According to a collision-limit estimate on ωB97M-V//PBE0-D3(BJ), the gas-phase reaction SeH(OEt) → SeH + OEt (remark: not checked against measurements) has a log10 of an upper bound on the high-pressure rate constant in s⁻¹ (200 °C) of -4.8, a log10 of an upper bound on the high-pressure rate constant in s⁻¹ (300 °C) of -0.8 and a log10 of an upper bound on the high-pressure rate constant in s⁻¹ (400 °C) of 2.0.
According to HSE06 ΔSCF on r2SCAN+rVV10 geometries, a Hf atom (bonded to 4 O, and to O of the surface) of intact adsorbed Hf(OMe)4 on dehydrated a-SiO₂ (strained, exposed Si sites, 1.4 free OH nm⁻²) (adsorption density 0.69 nm⁻²) (remark: its lab check passed, but had no case like this; one small patch, and a learned potential made the glass; the surface is metastable, as it has a lower form; its calibration, in a metal, may not carry over; at best metastable, as a reacted form is lower; less sure for a transition metal in a compound) has a core-level Hf 4f7/2 binding energy (from the vacuum level of the adsorbate-free surface, calibrated to one measured line) of 23.09 eV.
According to harmonic transition-state theory on rev-vdW-DF2, the reaction Co(iPr-amd)* → Co* + iPr-amd* on Co/Si-terminated CoSi(100) (iPr-amd: N,N'-diisopropylacetamidinate) (remark: this method missed its lab check on barriers; DFT didn't follow the whole path) has a log10 of the forward rate constant in s⁻¹ (200 °C) of -1.2, a log10 of the forward rate constant in s⁻¹ (300 °C) of 1.4, a log10 of the forward rate constant in s⁻¹ (400 °C) of 3.2 and a log10 of the backward rate constant in s⁻¹ (300 °C, per site at unit coverages) of 4.1.
At the RPBE on r2SCAN+rVV10 geometries level, Co/1H-WSe₂ free-standing monolayer with one Se2 double vacancy, both Se atoms of a column removed (one Co atom) (remark: the same calculation in r2SCAN+rVV10 missed its lab check) shows a binding energy (at its deepest site, against the free atom, positive if bound) of 2.81 eV, an energy relative to the free atom (at the transition state for passing through) of -1.13 eV, an energy relative to an adatom on the pristine sheet (at its deepest site) of -1.51 eV and an energy relative to an adatom on the pristine sheet (at the transition state for passing through) of 0.17 eV.
At the LC-ωPBE-D3(BJ)/SMD//B3LYP-D4 level, the Si-Si bond-breaking attack of OH⁻(aq) on the SiH₂F-SiH₃ cluster model of silicon (plus 3 explicit H2O, etchant conc. 1 M, proceeding associatively) (remark: this method missed its lab check; rough, as its top isn't a saddle) shows a Gibbs energy barrier at 25 °C (largest rise from the reactants or any minimum reached first) of 40.5 kJ/mol and a log10 of the Eyring rate per bond in s⁻¹ (25 °C, 1 mol/L of etchant) of 5.7.
At the r²SCAN level, Si on Al's site in CuAl2 in I4/mcm (remark: not checked against measurements) shows a formation energy relative to that of Si's most stable site (extreme Cu-rich limit, where a native defect costs no energy) of 0.00 eV, a formation energy relative to that of Si's most stable site (extreme Al-rich limit, where a native defect costs no energy) of 0.41 eV and a formation energy relative to that of Si's most stable site (chemical potentials midway between their two extremes) of 0.00 eV.
At the r2SCAN molecular dynamics level, the recoil ejection of SiH3 from the surface of Si(111), with one H on each top Si atom, then modified (added H: 5.2 per nm²) (kick along the outward normal to the group SiH3 as a whole, which has 1 Si-Si bond to the surface and whose Si lies 0.55 Å below the highest atom, 1.15 nm² cell at 0 K) (remark: this method missed its lab check on differences between elements' cohesive energies; the threshold for a recoil of one of its atoms alone could be quite different) shows a threshold recoil energy of 3.79 eV and a ratio of the threshold recoil energy to the frozen-atom removal energy of 1.30.
According to r²SCAN, an O atom (bonded to 3 Ga; to 1 In and 3 Ga without the defect; 3.61 Å from the defect) at interstitial H (charge -1; as a hydroxyl; nearest metals Ga at 2.5 Å, Ga at 2.6 Å, Zn at 2.6 Å, In at 2.7 Å and Ga at 2.8 Å) in amorphous InGaZnO₄ quenched at 270 K/ps (remark: not checked against measurements; a learned potential made the glass; it may ionize in a larger cell; metals trap two of the electrons, and in HSE06 such forms are almost never as stable as charge +1; includes a lasting rearrangement of the glass; without the cell's charged background, about 0.2 eV higher per unit of positive charge; with the core hole its sign may differ) has an initial-state O 1s binding-energy shift (relative to its element's mean in the defect-free film) of 0.04 eV and an initial-state O 1s binding-energy shift (relative to the same atom without the defect) of -0.05 eV.
At the r2SCAN+rVV10 on rescaled rev-vdW-DF2 geometries level, Al-terminated Al₃Ta(110) with one Al atom in the surface plane replaced by Ag (remark: the same calculation in rev-vdW-DF2 missed its lab check on pure metals) shows a substitution energy (Ag taken from solid Ag, Al returned to solid Al) of 0.70 eV and a segregation energy (from the like site 5.3 Å deep, negative if this site is favored) of -0.45 eV.
According to HSE06-D3(BJ)//r2SCAN+rVV10, (cyclopentadienyl)tris(dimethylamido)hafnium adsorbed on a full inhibitor layer of CF3COOH (bound by CF3COOH + OH* → C2O2F3* + H2O; 4.2 per nm²) on amorphous HfO2 with 6.7 OH per nm² (1.19 nm² cell) (remark: not checked against measurements; one patch of a glass that a learned potential made) has a molecular adsorption energy (negative if bound) of -0.60 eV.
At the scalar-relativistic MP2 level, a single gas-phase pair of neutral Cu and Hf atoms (lowest electronic state obtained, classical binary collision, repulsive part of the potential only, energy in the centre-of-mass frame) (remark: not checked against measurements; less sure, as one determinant describes the pair poorly) shows a momentum-transfer cross section (at 100 eV) of 4.06 Å² and a momentum-transfer cross section (at 300 eV) of 2.66 Å².
At the r2SCAN+rVV10 level, a free-standing (100) film of 6 cation layers cut from polar orthorhombic (Pca21) Hf0.5Zr0.5O2 (polar axis c, Hf and Zr in alternate planes, 1×2 cell, bare, doped with 1 Si for Hf per 51 Å² cell, dopants in the middle layers) (remark: not checked against measurements; includes the doped film's leaving its phase) shows a mean effective coordination number of Si of 4.0, a mean bond length of Si of 1.663 Å, a mean Bader charge of Si of 3.20 e and a mean change in the bond vectors far from the dopants of 0.37 Å.
At the transition-state theory on HSE06-D3(BJ)//r2SCAN+rVV10 level, H2O adsorbed on a full inhibitor layer of bis(dimethylamino)dimethylsilane (bound by SiMe2(NMe2)2 + H* → SiC4H12N* + C2H7N; 2.3 per nm²) on hydroxylated monoclinic ZrO2(-111), with 4.5 bridging OH per nm² (1.33 nm² cell) (remark: r2SCAN+rVV10 missed its lab check on layers' densities and losses) shows a Arrhenius activation energy of molecular desorption (250 °C) of 0.85 eV, a log10 of the rate constant of molecular desorption in s⁻¹ (150 °C) of 6.5, a log10 of the rate constant of molecular desorption in s⁻¹ (250 °C) of 8.5, a log10 of the rate constant of molecular desorption in s⁻¹ (350 °C) of 9.8 and a log10 of the rate constant of molecular desorption in s⁻¹ (450 °C) of 10.7.
At the HSE06-D3(BJ)//r2SCAN+rVV10 level, the reaction N-H* + Ru(EtCp)(dmpd) → N-Ru(dmpd)* + EtCpH (Ru(EtCp)(dmpd) = (2,4-dimethylpentadienyl)(ethylcyclopentadienyl)ruthenium) on amorphous Si3N4 with 4.3 NH2 and 4.3 NH per nm² (1.16 nm² cell) (remark: r2SCAN+rVV10 missed its lab check on barriers; crowded by its periodic images; its edge-sharing tetrahedra may be unusually reactive; one patch of a glass that a learned potential made; the slab has a lower form) shows an activation barrier (from the adsorbed state) of 2.28 eV and a transition-state energy (relative to the separated reactants) of 1.19 eV.
At the r2SCAN + SOC level, BPd₂ in Pnnm (r²SCAN meta-GGA geometry, axes labelled b, a, c from longest to shortest) shows a product ρλ of resistivity and mean free path (constant mean free path, along a) of 13.1 ×10⁻¹⁶ Ω m², a product ρλ of resistivity and mean free path (constant mean free path, along b) of 7.82 ×10⁻¹⁶ Ω m², a product ρλ of resistivity and mean free path (constant mean free path, along c) of 22.4 ×10⁻¹⁶ Ω m² and a product ρλ of resistivity and mean free path (constant mean free path, from the conductivity's mean over directions) of 12.1 ×10⁻¹⁶ Ω m².
At the r2SCAN-D4//ωB97X-D3(BJ) level, the gas-phase dissociative ionization e⁻ + Mo(iPrCp)H → MoH⁺ + iPrCp + 2 e⁻ (remark: not checked against measurements; a ground state's spin is unsure) shows a thermochemical threshold energy at 0 K of 10.67 eV.
According to GGA-PBEsol, HfO₂:Dy (12.5 cat%) in the monoclinic P21/c phase with compensating V_O on 3.12% of sites (fully relaxed, single Hf₂₈Dy₄O₆₂ SQS) (remark: not checked against measurements) has a mean optical permittivity of 4.83.
According to RPBE//rev-vdW-DF2, the reaction Ir(CH2CHCHCH2)* → Ir* + CH2CHCHCH2* on Ir(111) has an activation barrier from the adsorbed reactant of 1.67 eV.
According to scalar-relativistic LDA, a single gas-phase pair of neutral F and Ti atoms (lowest state found, referenced to the free atoms) (remark: not checked against measurements) has an interaction energy (0.4 Å apart) of 874.5 eV, an interaction energy (0.45 Å apart) of 639.8 eV, an interaction energy (0.5 Å apart) of 465.2 eV, an interaction energy (0.6 Å apart) of 244.1 eV, an interaction energy (0.7 Å apart) of 132.5 eV and an interaction energy (0.8 Å apart) of 74.77 eV.
According to ωB97X-D3(BJ), gaseous TiCl3(StBu) (name: (tert-butanethiolato)trichlorotitanium) has a shortest Ti-Cl distance (center to ligand) of 2.163 Å, a longest Ti-Cl distance (center to ligand) of 2.180 Å, a Ti-S distance of 2.212 Å, a smallest Cl-Ti-Cl angle of 110 degrees, a largest Cl-Ti-Cl angle of 112 degrees and a smallest Cl-Ti-S angle of 103 degrees.
At the PBEsol ΔSCF on r2SCAN geometries level, Ga-site Y (Y_Ga) in hexagonal GaN (charge 0, atom: N with 4 Ga at 1.98 to 1.99 Å and 1 Y at 3.09 Å, 3.1 Å from the defect) (remark: such values missed their lab check) shows a core-level N 1s binding-energy shift (relative to the perfect crystal) of 0.13 eV.
According to ωB97M-V//r2SCAN+rVV10, GaMe3 adsorbed on amorphous Al2O3 with 7.2 F per nm² (coverage 0.90 per nm², reacted: split into GaC2H6 (on F) and CH3 (on Al), 1 Ga-C bond opened) (remark: not checked against measurements; one small patch, and a learned potential made the glass; the surface is metastable, as it has a lower form; other products may be lower) has a reactive adsorption energy from the gas (negative if exothermic) of -1.17 eV.
According to rev-vdW-DF2, solid Ga(acac)(Me)2 (molecular solid, P-1, 2 f.u. per primitive cell, assumed isostructural with the indium analogue) (remark: this method missed its lab check on differences between like compounds; this functional's sublimation energies depend on the pseudopotentials) has a static sublimation energy (no vibrations) of 79.0 kJ/mol, a sublimation enthalpy at 298 K of 73.3 kJ/mol, an energy to separate the crystal into unrelaxed molecules of 81.8 kJ/mol and an energy change of a free molecule on relaxing from its shape in the crystal of -2.8 kJ/mol.
At the harmonic transition-state theory on RPBE//rev-vdW-DF2 level, the reaction Ta(N(CH3)2)5* → Ta(CH3NCH2)(N(CH3)2)4* + H* on Si-terminated TaSi2(10-12) (remark: the barrier may be too low, as DFT didn't follow the whole path) shows a log10 of the backward rate constant in s⁻¹ (300 °C, per site at unit coverages) of 13.1 and a log10 of the reaction probability per collision from the gas (300 °C) of -19.6.